Computed values

rev-vdW-DF2 gives the band of the antisymmetric deformation of CH3 bonded to N (mixed with the bend of CH bonded to two C and Hf; 12 modes per cell) at the reacting site after the step HfCp(NMe2)3 → Hf(C5H5)(NMe2)2* + NMe2* on clean (100) face of silicon with p(2×2)-ordered buckled dimers (slab model with a cell area of 1.2 nm²) (remark: not checked against measurements; the product may have lower forms) a surface-normal component of the infrared intensity per cell of 7.4 km/mol.
GGA-PBEsol predicts that the band of the antisymmetric Si-O stretch of O bonded to Ga and Si (mixed with the Ga-O stretch of O bonded to Ga and Si; one mode per cell) at the reacting site after the step O-H* + O-SiH3* → (O)2SiH2* + H2 (earlier: SiH3(NiPr2) binds at O-H and loses NiPr2 as HNiPr2) on a-InGaZnO$_{4}$ (6.9 OH/nm²) (slab model with a cell area of 1.2 nm²) (remark: not checked against measurements; one small patch, and a learned potential made the glass; the product may have lower forms; rough, from few k-points) has an IR band intensity per simulation cell (sum over both field directions parallel to the surface) of 270 km/mol.
GGA-PBEsol gives the band of the antisymmetric N-H stretch of NH2 bonded to two Hf (3 modes per cell) at the reacting site before the step N-H* + HfCl4 → N-HfCl3* + HCl on aminated monoclinic HfO2(001), with 3.8 bridging NH2 and 3.8 bridging OH per nm² (1.1 nm² cell) (remark: not checked against measurements) a surface-normal component of the infrared intensity per cell of 5.6 km/mol.
GGA-PBEsol predicts that the band of the Si-O stretch of OH bonded to Hf and Si (mixed with the motion of the slab's own bonds; one mode per cell) at the reacting site after the step B-O-H* + HfCl4 → B-O-HfCl3* + HCl (earlier: BCl3 binds at O-H and loses Cl as HCl, then H2O replaces the grafted group's Cl with OH, releasing HCl (twice)) on OH-terminated α-cristobalite SiO$_{2}$(101) with 4.9 single Si-OH groups per nm² (slab model with a cell area of 1.6 nm²) (remark: not checked against measurements; the product may have lower forms) has a surface-normal component of the infrared intensity per cell of 150 km/mol.
GGA-PBEsol predicts that the band of the wag of CH2 bonded to two Mo and N (mixed with the rock of CH3 bonded to N; one mode per cell) at the reacting site after the step NMe2* → MeN=CH2* + H* (earlier: NMe2 is adsorbed alone) on clean Mo(110) (slab model with a cell area of 1.1 nm²) (remark: not checked against measurements; the product may have lower forms) has a surface-normal component of the infrared intensity per cell of 0.1 km/mol.
r2SCAN+rVV10 gives the band of the symmetric Si-C stretch of CH3 bonded to Si (one mode per cell) at the reacting site after the step SiMe3(NMe2) → SiMe3* + NMe2* on GaAs(110) (bare) (slab model with a cell area of 1.4 nm²) (remark: not checked against measurements; the product may have lower forms) a surface-normal component of the infrared intensity per cell of 3.8 km/mol.
r2SCAN+rVV10 predicts that the band of the scissor of NH2 bonded to Si (3 modes per cell) at the reacting site before the step N-H* + SiPh(OMe)3 → N-SiPh(OMe)2* + MeOH on β-Si$_{3}$N$_{4}$(0001) surface terminated with 6.0 NH$_{2}$ and 6.0 NH per nm² (slab model with a cell area of 1.5 nm²) (remark: not checked against measurements) has a surface-normal component of the infrared intensity per cell of 94 km/mol.
GGA-PBEsol predicts that the band of the C-C stretch of CH bonded to two C and Ru (the 3rd highest in wavenumber of 4 such; one mode per cell) at the reacting site after the step RuCp2 → Ru(C5H5)* + C5H5* on Ru(0001), with a quarter layer of O in hcp hollows (2×2) (1.0 nm² cell) (remark: not checked against measurements; the product may have lower forms) has a surface-normal component of the infrared intensity per cell of 6.5 km/mol.